First-principles data

[r2SCAN+rVV10] bare Ru(10-10), aniline adsorbed, 0.92 nm² cell (remark: r2SCAN+rVV10's magnetism here may be an artefact): molecular adsorption energy (negative if bound) = -3.16 eV
[r2SCAN+rVV10] Mo(110) (clean surface), Mo(CO)6 adsorbed on a full inhibitor layer of butanethiol (bound by BuSH → C4H9S* + ½ H2; 5.9 per nm²), 1.54 nm² cell (remark: not checked against measurements): molecular adsorption energy (negative if bound) = -0.40 eV